{"formula": "an extra Br atom in amorphous TiSi", "case": "mean over cells, without zero-point energy", "xc": "PBEsol on rescaled r2SCAN geometries", "remark": "not checked against measurements; a site's energy may be too low, if the glass itself settled; a most stable site has a host atom moved to another place, and a lower one may have been missed; a saddle's energy may be too low, if the glass itself settled; an unconverged hop may be higher; the chain of hops may not join up in DFT; for H in metallic glasses such barriers are mostly above the measured ones; a learned potential made the glass", "diffusion barrier [eV]": 3.01}
{"formula": "Ni(EtCp)2 adsorbed on Al-terminated Ni2Al3(10-11)", "xc": "rev-vdW-DF2", "smallest bond length between C of the adsorbate and Al of the surface [Å]": 2.07, "longest carbon-carbon bond length in the adsorbate [Å]": 1.55, "longest nickel-carbon bond length in the adsorbate [Å]": 2.16}
{"formula": "product complex of the gas-phase reaction Hf(CH3O)(MeCp)2(CH3) + HOSiH2OSiH2OH → Hf(OSiH2OSiH2OH)(CH3O)(MeCp)(CH3) + MeCpH", "case": "singlet; path: direct proton transfer from the second OH; second reactant: a molecular model of a pair of neighbouring silanols; surface modeled: silica; MeCpH: 1-methylcyclopentadiene", "xc": "PBE0-D3(BJ)//ωB97X-D3(BJ)", "remark": "not checked against measurements", "298 K enthalpy referenced to the isolated reactants [kJ/mol]": -74.1}
{"formula": "the reaction CH3CH2OH* → CH2CH2OH* + H* on Ru(0001) precovered with 1.3 hfac per nm²", "case": "1.59 nm² cell, hfac: hexafluoroacetylacetonate", "xc": "r2SCAN+rVV10//rev-vdW-DF2", "remark": "the same calculation in rev-vdW-DF2 missed its lab check on clean surfaces' barriers; any barrier to entering the layer is left out", "transition-state level on the energy profile, with the gas-phase reactant as zero [eV]": -0.73}
{"formula": "amorphous phase of In-Ga-Zn-O with 1:3:2 cation stoichiometry", "case": "metal with a share of the trapped electrons at an O vacancy (charge 0)", "xc": "HSE06 on r2SCAN geometries", "remark": "such values missed their lab check, which had only other elements; a learned potential made the glass; some sites include a lasting rearrangement of the glass", "mean absolute nuclear quadrupole coupling constant C_Q of indium-115 across 15 sites where that atom is indium [MHz]": 305, "minimum magnitude of the ¹¹⁵In quadrupolar coupling constant C_Q over 15 In sites [MHz]": 182, "¹¹⁵In C_Q magnitude (max. of 15 In sites) [MHz]": 434, "standard deviation (1σ) of the magnitude of the ¹¹⁵In quadrupolar coupling constant C_Q over 15 In sites [MHz]": 73, "mean absolute nuclear quadrupole coupling constant C_Q of indium-115 across the 6 sites with 3 bonded oxygen neighbours [MHz]": 338, "mean absolute nuclear quadrupole coupling constant C_Q of indium-115 across the 7 sites with 4 bonded oxygen neighbours [MHz]": 278}
{"formula": "Ni2Si", "sg": "Pnma", "case": "Mg on Ni's site, the lowest of the inequivalent sites", "xc": "PBEsol on r2SCAN geometries", "remark": "not checked against measurements", "Mg impurity formation energy, referenced to bulk Mg and bulk Ni [eV]": 1.33}
{"formula": "vanadium aluminium carbide", "sg": "P63/mmc", "case": "MAX phase, uniaxial tension along [2-1-10], all other stress components relaxed", "xc": "DFT (r2SCAN)", "remark": "run without spin, though a magnetic state lies lower at the highest stress", "lowest phonon frequency at 12.5% tensile strain (small-supercell wavevectors, translational modes excluded, negative if imaginary) [THz]": 3.22, "lowest phonon frequency at 17.5% tensile strain (small-supercell wavevectors, translational modes excluded, negative if imaginary) [THz]": 2.04}
{"formula": "sinoite (disilicon dinitride oxide)", "case": "Ni dopant on a Si site, μ_tot(q = 0) = 4 μB, μ_tot(q = -1) = 3 μB", "xc": "hybrid DFT (HSE06)", "remark": "the spin is unsure", "configuration-coordinate difference ΔQ between the q = 0 and q = -1 equilibrium geometries [amu^½ Å]": 1.11, "max. atomic displacement, 0/-1 [Å]": 0.10}
{"formula": "amorphous phase of In-Ga-Zn-O with 1:1:2 cation stoichiometry", "case": "Zn atom (bonded to 4 O; 2.49 Å from the defect) at an O vacancy holding two H (charge 0; as two H on metals; the missing O was bonded to 1 In, 1 Ga and 2 Zn; nearest metals In at 2.1 Å, Zn at 2.1 Å, Zn at 2.1 Å, Ga at 2.5 Å and Zn at 3.4 Å)", "xc": "HSE06 on r2SCAN geometries", "remark": "such values missed their lab check; a learned potential made the glass", "nuclear quadrupole coupling constant C_Q of ⁶⁷Zn [MHz]": -17.1}
{"formula": "Ga-Zn-O in the amorphous phase (Ga:Zn at. ratio 1:5)", "case": "Zn atom (bonded to 4 O at 1.92 to 2.05 Å), quenched sample no. 3, free of defects", "xc": "DFT (r2SCAN)", "remark": "such values missed their lab check; a learned potential made the glass", "nuclear quadrupole coupling constant C_Q of ⁶⁷Zn [MHz]": -18.8, "EFG asymmetry parameter η": 0.79}
{"formula": "4H-carborundum", "case": "Cr in an interstitial position, 4H, defect charge +1, N_unpaired = 1, free carriers ignored, 1e20 cm^-3 defects, mean over all directions", "xc": "PBEsol (partly with r2SCAN force constants) + T-matrix and Boltzmann transport", "remark": "the same calculation in r2SCAN missed its lab check on dopants that give free carriers; the defect's scattering is probably a little low; leaves out scattering by the defect's spin or reorientation", "kL (T = 300 K, boundary scattering length 20 nm) [W/m-K]": 23.8, "kL (T = 300 K, boundary scattering length 100 nm) [W/m-K]": 52.3, "kL (T = 300 K, boundary scattering length 1000 nm) [W/m-K]": 108}
{"formula": "reaction W(C6H6)2(g) + 3 NH3(g) → W(s) + 9/2 C2H4(g) + 3 HCN(g)", "xc": "r2SCAN+rVV10//rev-vdW-DF2", "remark": "this method missed its lab check, putting depositions too far uphill", "reaction energy without zero-point or thermal corrections [eV]": 5.41, "ΔrG at 200 °C, pi = 1 bar for every gas [eV]": 1.82, "ΔrG at 300 °C, pi = 1 bar for every gas [eV]": 1.16, "ΔrG at 400 °C, pi = 1 bar for every gas [eV]": 0.51}
{"formula": "TaN", "sg": "P-6m2", "case": "cleavage through a sheet of B on N sites in the (10-10) plane, WC-type structure, 2.95 B per nm² or 1 per 4 primitive cells of the plane, neutral cell, cut between atomic planes 1.70 Å apart, with N outermost on one side and Ta on the other", "xc": "DFT (r2SCAN)", "remark": "r2SCAN probably overstates the clean faces' magnetism; the guest affects this cut only indirectly", "energy per unit area to pull the two half-crystals rigidly apart by 2.2 Å [J/m2]": 5.930, "energy per unit area to pull the two halves far apart without relaxation [J/m2]": 6.159}
{"formula": "molybdenite (moly disulfide)", "sg": "P63/mmc", "case": "C dopant on a S site adjacent to a F dopant on a S site, 2H polytype, at the measured lattice, charge -1, Cs symmetry, local vibrational mode: the highest of 4", "xc": "DFT-PBEsol", "mode frequency (harmonic) [cm-1]": 721}
{"formula": "Si–Si bond of the Si cluster SiHF2–SiH3 oxidized by aqueous H2O2 in the presence of F⁻", "case": "stepwise oxidation mechanism, with 3 additional explicit waters, etchant as a preformed complex at 1 M", "xc": "PBE0-D3(BJ)/SMD//B3LYP-D4", "remark": "this method missed its lab check; no saddle was found, so a constrained structure stands in for it", "G(TS1) − G(separated reactants) for Si–O formation at 25 °C [kJ/mol]": 17.1}
{"formula": "pristine CoSi2(111) terminated by a complete Si–Co–Si triple layer", "case": "Br atom (in Br2Si; bonded to Si; one of 2 alike) of reacted SiBr4 (split into Br2Si (on Co and Si) and 2 × Br (on Co and Si)), adsorption density 0.91 nm⁻²", "xc": "RPBE ΔSCF on r2SCAN+rVV10 geometries", "remark": "not checked against measurements; other products may be lower", "BE(Br 3d5/2) + Φ(adsorbate-free surface) − BE(Br 3d5/2, Br bonded to Si in SiBr4 gas) [eV]": -2.44}
{"formula": "the reaction MoBr4* → MoBr3* + Br* on Si-terminated Mo3Si(110) precovered with 7.4 Cl per nm²", "case": "1.35 nm² cell", "xc": "rev-vdW-DF2", "remark": "this method missed its lab check on clean surfaces' barriers; the layer rearranges into a higher form than its reference, and a lower one may exist; it binds differently on the clean surface", "coverage-induced shift of the transition-state energy from its clean-surface value, both relative to the gas phase [eV]": 2.88}
{"formula": "CHC(C)CH(O)CC* → CHC(C)CHO* + C2* on Ir(100)", "xc": "harmonic transition-state theory on RPBE//rev-vdW-DF2", "log10 of the forward rate coefficient in s⁻¹ at 200 °C": 10.1, "log10 of the forward rate coefficient in s⁻¹ at 300 °C": 10.6, "log10 of the forward rate coefficient in s⁻¹ at 400 °C": 11.0, "common logarithm of the rate constant of the back reaction in s⁻¹ per site, at 300 °C and unit coverages": 2.6}
{"formula": "aqueous Y-O scission with H3PO4 as the etching species (YF2(H2O)-OY(OH)2(H2O) cluster for Y2O3)", "case": "microsolvated by 3 extra waters, 1 mol/L etchant, metal binds the entering ligand first", "xc": "ωB97M-V/SMD//B3LYP-D4", "remark": "this method missed its lab check; includes the metal's uptake of water; the metal may hold too few waters; forms with a further bridge, which can be much lower, were left out", "Eel(product complex) − Eel(separated reactants) [kJ/mol]": -241.2}
{"formula": "hexagonal lanthanum sesquioxide", "sg": "P-3m1", "case": "Y dopant on a La site adjacent to H in an interstitial position, charge 0, spin 1/2, about Cs symmetry, nucleus: H with 6 O at 2.45 to 2.56 Å and 6 La at 2.72 to 2.77 Å, part of the defect and with the most spin", "xc": "hybrid DFT (HSE06)", "remark": "this charge is never the stable one", "eigenvalue of A(¹H) closest to zero [MHz]": 1147, "¹H A-tensor principal component of second-largest magnitude [MHz]": 1149, "largest-magnitude eigenvalue of A(¹H) [MHz]": 1155}
{"formula": "alpha-quartz SiO2", "sg": "P3221", "case": "Hf on Si's site next to interstitial Cu, charge +2, spin 1/2, about C1 symmetry, nucleus: O with 2 Si at 1.65 to 1.66 Å and 1 Cu at 2.24 Å, 2.24 Å from the atom with the most spin", "xc": "hybrid DFT (HSE06)", "a_iso(¹⁷O) [MHz]": -18.9, "uniaxial hyperfine constant b of the oxygen-17 nucleus (A∥ = a + 2b) [MHz]": -5.96, "Voronoi spin population of the atom [electrons]": 0.029, "atomic s spin population ρs (PAW sphere) [electrons]": 0.002, "atomic p spin population ρp (PAW sphere) [electrons]": 0.026}
{"formula": "Pt(CH3)2(CO)2* scission to Pt(CH2)(CH3)(CO)2* + H* on Si-terminated PtSi (011) (axis convention b < a < c) precovered by 5.7 I nm⁻²", "case": "slab cell with a surface area of 1.58 nm²", "xc": "rev-vdW-DF2", "remark": "this method missed its lab check on clean surfaces' barriers; the surface itself rearranges; it binds differently on the clean surface", "coverage-induced shift of the transition-state energy from its clean-surface value, both relative to the gas phase [eV]": 2.76}
{"formula": "calcium-doped ZnO, hexagonal BN-like polymorph with planarity enforced, 8.33% cation-site doping", "case": "film constrained in plane to the (0001) net of the wurtzite phase, equibiaxial strain 0%, alloy modeled by one Zn44Ca4O48 SQS", "xc": "r2SCAN+rVV10", "mean Bader net atomic charge on zinc [e]": 1.30, "mean Bader net atomic charge on calcium [e]": 1.51, "mean Bader net atomic charge on oxygen [e]": -1.31}
{"formula": "Al3Ru2", "sg": "I4/mmm", "case": "ruthenium atoms randomly occupying aluminum lattice sites, defect concentration 10% on the Al sublattice, 6.0 per 100 sites overall, FM starting configuration", "xc": "DFT-PBEsol", "typical Ru–Ru NN distance [Å]": 2.67, "typical nearest-neighbor distance from Ru to Al [Å]": 2.51, "typical Al–Al NN distance [Å]": 2.70}
{"formula": "initially bare Au(111), after adsorbing 6.9 O per nm²", "case": "reaction 1/2 O2(g) → O(surface), 0.87 nm² cell", "xc": "rev-vdW-DF2//r2SCAN+rVV10", "remark": "r2SCAN+rVV10 missed its lab check; a rebuilt layer, which a real surface needn't reach", "mean differential reaction energy over the range from zero to this coverage [eV]": -0.17, "mean energy of reaction for raising the coverage from 4.6 per nm² to this value [eV]": -0.33}
{"formula": "homogeneous gas-phase protolytic reaction between Ta(CH3O)Cl4 and CH3OH producing Ta(CH3O)2Cl3 and HCl", "xc": "r2SCAN-D4//ωB97X-D3(BJ)", "remark": "the same calculation in ωB97M-V missed its lab check on transition metals' reaction enthalpies", "heat of reaction ΔH at 298 K [kJ/mol]": -27.1}
{"formula": "reaction NiCp(NO)* → Ni(Cp)* + NO* on Al/Ni-terminated NiAl(110) precovered with 10.7 H per nm²", "case": "slab cell with a surface area of 0.94 nm²", "xc": "optB88-vdW//rev-vdW-DF2", "remark": "the same calculation in rev-vdW-DF2 missed its lab check on clean surfaces' barriers; the barrier may be too high, as the path starts above the reactants' lowest state; the layer rearranges into a higher form than its reference, and a lower one may exist", "transition-state level on the energy profile, with the gas-phase reactant as zero [eV]": -1.08, "coverage-induced shift of the transition-state energy from its clean-surface value, both relative to the gas phase [eV]": 0.54}
{"formula": "amorphous phase of In-Ga-Zn-O with 2:3:1 cation stoichiometry", "case": "O atom (bonded to 2 In, 1 Ga and 1 Zn; 3.54 Å from the defect) at interstitial H (charge +1; as a hydroxyl; nearest metals Ga at 2.3 Å, Zn at 2.5 Å, In at 2.6 Å, Ga at 3.0 Å and In at 3.2 Å)", "xc": "DFT (r2SCAN)", "remark": "such values missed their lab check; a learned potential made the glass", "nuclear quadrupole coupling constant C_Q of ¹⁷O [MHz]": -2.34, "EFG asymmetry parameter η": 0.82}
{"formula": "anatase titanium(IV) oxide", "case": "F dopant on an O site adjacent to a N dopant on an O site, charge +1, spin 1/2, about Cs symmetry, nucleus: O with 3 Ti at 1.91 to 2.00 Å, 2.79 Å from the atom with the most spin, mean of 2 alike", "xc": "DD-PBE0 on HSE06 geometries", "remark": "this charge is never the stable one", "a_iso(¹⁷O) [MHz]": -8.79, "uniaxial hyperfine constant b of the oxygen-17 nucleus (A∥ = a + 2b) [MHz]": -5.51, "CQ(¹⁷O) [MHz]": -0.87, "Voronoi spin population of the atom [electrons]": 0.033}
{"formula": "niobium trialuminide", "sg": "I4/mmm", "case": "vacancy-mediated migration of Fe, substitutional on the Al site, paired with V_Al", "xc": "DFT (r2SCAN)", "remark": "this method missed its lab check", "activation energy of diffusion at a fixed vacancy concentration [eV]": 1.31}
{"formula": "O_i near the amorphous-Al2O3/β-Ga2O3(-201) heterointerface", "case": "4.2 Å into the β-Ga2O3 from interface 1, bonded to 2 O at charge +2, bonded to 3 Ga at charge -2", "xc": "hybrid DFT (HSE06)", "remark": "one site in one model; its depth differs with its charge; this method missed its lab check; includes rebonding", "configuration-coordinate difference ΔQ between the +2 and +1 charge states [amu^½ Å]": 8.4}
{"formula": "anatase TiO2 supercell of 16 formula units containing 4 P substituted for Ti and 1 Ti vacancy", "case": "lowest in energy of the arrangements tried, relaxed to σij = 0, P1 space group, ideal anatase frame with a ≤ b, one domain, fixed-strain response at 0 K", "xc": "DFT (LDA)", "remark": "the same calculation in r2SCAN+rVV10 missed its lab check", "smallest principal static dielectric constant εs,min": 14.6, "intermediate principal value of the static permittivity tensor": 21.3, "static relative permittivity εr (maximum principal value)": 26.8}